DFT results

We ran r2SCAN+SOC on CaLaAlGaSi2 (C2/m) (remark: doubtful: it includes the strain energy of another functional's geometry) and found that its energy of formation is -0.60 eV per atom.
We ran rev-vdW-DF2 on W₂PtCoP₄ (P-3m1) and found that its energy of formation is -0.44 eV per atom.
We ran PET-OMat-S (machine-learned potential) on Ta3Nb2 (I4/mmm) and found that its energy of formation is 0.00 eV per atom.
When ZrSn2S6 (R-3) is calculated with HSE06+D3(BJ), the energy of formation is -0.96 eV per atom.
When KCuGaBO4 (I-4) is calculated with MACE-MPA-0 (machine-learned potential), the energy of formation is -1.68 eV per atom.
When Ta₃Ti₃C₄N₂ (P4mm) is calculated with HSE06, the energy of formation is -1.11 eV per atom.
We ran PBEsol on AlNi₄Lu (F-43m) and found that its energy of formation is -0.49 eV per atom.
When GaLa₂Si₃ (Pmm2) is calculated with PBEsol, the energy of formation is -0.73 eV per atom.
When Zn₃MgS₂Se₂ (Pm) is calculated with LDA (remark: doubtful: it includes the strain energy of another functional's geometry), the energy of formation is -0.91 eV per atom.
We ran PBEsol on antiperovskite Mn3InN (Pm-3m) and found that its energy of formation is -0.24 eV per atom.
We ran r2SCAN on Au₂Y₂SO₃ (Pm) and found that its energy of formation is -2.13 eV per atom.
When MoWSi₂ (P4mm) is calculated with PBEsol, the energy of formation is -0.41 eV per atom.
We ran HSE06+D3(BJ) on GaAgP₂Se₆ (C2) and found that its energy of formation is -0.28 eV per atom.
When Hf₂CsN₃ (P-3m1) is calculated with PET-OMat-S (machine-learned potential), the energy of formation is -1.32 eV per atom.
When SnSrLi₂Te₂Se₂ (Fmm2) is calculated with r2SCAN, the energy of formation is -1.16 eV per atom.
We ran r2SCAN+rVV10 on Al₃Ir₂Ca (P4/mmm) (remark: doubtful: it includes the strain energy of another functional's geometry) and found that its energy of formation is -0.73 eV per atom.
We ran PBEsol on Al₂In₄NSb₃As₂ (Pm) and found that its energy of formation is -0.04 eV per atom.
When PdV₈ (I4/mmm) is calculated with r2SCAN+SOC, the energy of formation is -0.10 eV per atom.
We ran r2SCAN on Mo₂Ta₂CN (Imm2) and found that its energy of formation is -0.50 eV per atom.
When IrB₂ (Pmmn) is calculated with r2SCAN, the energy of formation is -0.11 eV per atom.
When K₂Na₂SSe (P4mm) is calculated with HSE06, the energy of formation is -0.96 eV per atom.
When theta-Al2Cu (I4/mcm) is calculated with SCAN+rVV10 (remark: doubtful: it includes the strain energy of another functional's geometry), the energy of formation is -0.26 eV per atom. Experimentally, it has a formation enthalpy of -40.2 kJ/mol (θ).
When Sn₂HfS₃Se₃ (P3m1) is calculated with rVV10, the energy of formation is -0.75 eV per atom.
We ran RPA@r2SCAN on GaMo₂Ta (P4/mmm) and found that its energy of formation is -0.09 eV per atom.
We ran LDA on IrRh7 (Fm-3m) and found that its energy of formation is -0.01 eV per atom.
When Cu₃La (R-3m) is calculated with HSE06, the energy of formation is -0.16 eV per atom.
When Na₂RbH₃ (Immm) is calculated with MACE-MPA-0 (machine-learned potential), the energy of formation is -0.23 eV per atom.
When Au₆PdLi (I4/mmm) is calculated with HSE06, the energy of formation is -0.21 eV per atom.
When D022 Ni₃Mo (I4/mmm) is calculated with SCAN+rVV10, the energy of formation is -0.02 eV per atom.
When Fe₄TiHf (F-43m) is calculated with PBEsol (remark: doubtful), the energy of formation is -0.35 eV per atom.
We ran LDA on V₂W₂CN₃ (Cmmm) and found that its energy of formation is -0.64 eV per atom.
We ran PET-MAD-S 1.6 (machine-learned potential) on KCs₃H₃Br (Pmmm) and found that its energy of formation is -0.67 eV per atom.